Computed values

Calculations on cubic MgAl<sub>2</sub>O<sub>4</sub> (110) with a C49 ZrSi<sub>2</sub> (021) overlayer with r²SCAN+rVV10 (remark: this method failed a lab check: work of separation) yield a work per unit area to separate the interface into two free surfaces of 1.11 J m-2. With r²SCAN+rVV10 with HSE06 band edges, we obtain for trigonal Ge<sub>2</sub>Sb<sub>2</sub>Te<sub>5</sub> (0001)/SiC (110) (F-43m) a VBM of Ge<sub>2</sub>Sb<sub>2</sub>Te<sub>5</sub> relative to SiC of 1.31 eV and a CBM of Ge<sub>2</sub>Sb<sub>2</sub>Te<sub>5</sub> relative to SiC of -0.58 eV. Calculations on the amorphous Al<sub>2</sub>O<sub>3</sub>/crystalline Ta<sub>3</sub>Ni interface, with 4.5 interfacial O atoms per nm² with r2SCAN (remark: a learned potential made the glass) yield a vacuum WF of the gate electrode with the dielectric removed of 4.789 eV and an unrelaxed work of separation of 2.838 J m-2. Calculations on hexagonal K<sub>3</sub>Sb (0001) with an orthorhombic GeSe (100) overlayer with r²SCAN+rVV10 yield a work per unit area to separate the interface into two free surfaces of 0.38 J m-2, a minimum atom–atom distance between film and substrate of 3.23 Å and an interface dipole potential of 1.59 eV. With r2SCAN, we obtain for the amorphous ZrO<sub>2</sub>/Zr<sub>3</sub>Nb interface (remark: a learned potential made the glass) a vacuum WF of the gate electrode with the dielectric removed of 3.495 eV and an unrelaxed work of separation of 4.059 J m-2. Calculations on the interface of β-Al<sub>1.5</sub>In<sub>0.25</sub>Ga<sub>0.25</sub>O<sub>3</sub> with β-(Al<sub>x</sub>Ga<sub>1−x</sub>)<sub>2</sub>O<sub>3</sub> (x = 0.625) grown on β-Ga<sub>2</sub>O<sub>3</sub>(010) with a dielectric-dependent hybrid with spin–orbit coupling (remark: this method failed a lab check: barrier for holes) yield a VBM of β-Al<sub>1.5</sub>In<sub>0.25</sub>Ga<sub>0.25</sub>O<sub>3</sub> relative to β-Al<sub>1.25</sub>Ga<sub>0.75</sub>O<sub>3</sub> of -0.123 eV. With r²SCAN+rVV10, we obtain for a Sr (111)/fluorite-type CaF<sub>2</sub> (110) stack an interfacial distance of 2.40 Å. With r2SCAN, we obtain for Rh2P on CdSe(10-10) an areal energy density of the interface of 1.36 J m-2. Calculations on Ta3Sn on 3C-SiC(110) with r2SCAN yield an areal energy density of the interface of 1.62 J m-2. With r2SCAN, we obtain for Rh/β-Ga<sub>2</sub>O<sub>3</sub> (-201) an areal energy density of the interface of 2.28 J m-2. With r²SCAN+rVV10 with HSE06 band edges, we obtain for hexagonal MoSe<sub>2</sub> (0001)/hexagonal GaS (0001) a VBM of MoSe<sub>2</sub> relative to GaS of 0.91 eV and a CBM of MoSe<sub>2</sub> relative to GaS of 0.03 eV. With r²SCAN+rVV10, we obtain for cubic TaN (100) with a ferroelectric orthorhombic HfO<sub>2</sub> (100) overlayer (remark: this method missed its lab check) an out-of-plane static dielectric constant of the film material (bulk value) of 18.5 and a bulk high-frequency dielectric constant of the film material along the film normal of 4.67. With r2SCAN, we obtain for ScNiGa2 on ZnO(000-1) an areal energy density of the interface of -2.97 J m-2. With r2SCAN, we obtain for NbC on InP(001) an areal energy density of the interface of 0.86 J m-2. With r²SCAN+rVV10, we obtain for monoclinic NiWO<sub>4</sub> (120) with a tetragonal NbPd<sub>3</sub> (101) overlayer a minimum atom–atom distance between film and substrate of 1.88 Å and an interface dipole potential of -1.52 eV. Calculations on cubic AlAs (110)/cubic CuBr (110) with HSE06 (remark: not checked against measurements) yield a VBM of AlAs relative to CuBr of 0.41 eV and a CBM of AlAs relative to CuBr of 0.20 eV. Calculations on P in place of Ge or Si at the interface of PtSi(110) on Si0.5Ge0.5(111) (1.25×10¹⁴ per cm²) with HSE06 (remark: the reference site may not be converged; a lone dopant may differ; an idealized interface; the same calculation in r2SCAN failed its lab check) yield an interfacial segregation energy relative to bulk Si<sub>0.5</sub>Ge<sub>0.5</sub> of -1.24 eV, an interfacial segregation energy relative to bulk PtSi of -1.99 eV and a solute energy within PtSi referenced to that within Si<sub>0.5</sub>Ge<sub>0.5</sub> of 0.75 eV. With r²SCAN+rVV10, we obtain for R-3m CaCN2(11-20) on P-4m2 AlGaAs2(112) [zincblende (110)] a work per unit area to separate the interface into two free surfaces of 1.04 J m-2, a minimum atom–atom distance between film and substrate of 1.95 Å and an interface dipole potential of -2.02 eV. With r²SCAN+rVV10, we obtain for monoclinic InGa<sub>3</sub>N<sub>4</sub> (010) [wurtzite (11-20)] with a cubic SrTiO<sub>3</sub> (100) overlayer a work per unit area to separate the interface into two free surfaces of 2.37 J m-2, a minimum atom–atom distance between film and substrate of 1.95 Å and an interface dipole potential of -0.23 eV. Calculations on Fm-3m NaI(110) on R-3c LaAlO3(10-14) with r²SCAN+rVV10 yield a work per unit area to separate the interface into two free surfaces of 0.54 J m-2, a minimum atom–atom distance between film and substrate of 2.21 Å and an interface dipole potential of -0.33 eV. Calculations on cubic La<sub>2</sub>O<sub>3</sub> (110)/orthorhombic RuGa<sub>2</sub> (111) with r²SCAN+rVV10 with HSE06 band edges yield a VBM of La<sub>2</sub>O<sub>3</sub> relative to RuGa<sub>2</sub> of -4.05 eV and a CBM of La<sub>2</sub>O<sub>3</sub> relative to RuGa<sub>2</sub> of 0.27 eV. Calculations on the interface of β-(Al<sub>x</sub>Ga<sub>1−x</sub>)<sub>2</sub>O<sub>3</sub> (x = 0.125) with β-Ga<sub>2</sub>O<sub>3</sub> grown on β-Al<sub>0.5</sub>Ga<sub>1.5</sub>O<sub>3</sub>(010) with a dielectric-dependent hybrid with spin–orbit coupling yield a CBM of β-Ga<sub>2</sub>O<sub>3</sub> relative to β-Al<sub>0.25</sub>Ga<sub>1.75</sub>O<sub>3</sub> of -0.242 eV, a calculated bandgap of β-Al<sub>0.25</sub>Ga<sub>1.75</sub>O<sub>3</sub> of 5.378 eV and a calculated bandgap of β-Ga<sub>2</sub>O<sub>3</sub> of 5.159 eV. Calculations on Sc<sub>3</sub>Si<sub>5</sub>/InAlP<sub>2</sub> (110) with r2SCAN yield an areal energy density of the interface of -0.01 J m-2. Calculations on orthorhombic Rb<sub>2</sub>Se<sub>3</sub> (010) with a tetragonal W<sub>2</sub>B (001) overlayer with r²SCAN+rVV10 with HSE06 band edges (remark: this method failed a lab check: a barrier's change between two metals on one substrate) yield an n-SBH of 0.66 eV and a p-SBH of 0.88 eV.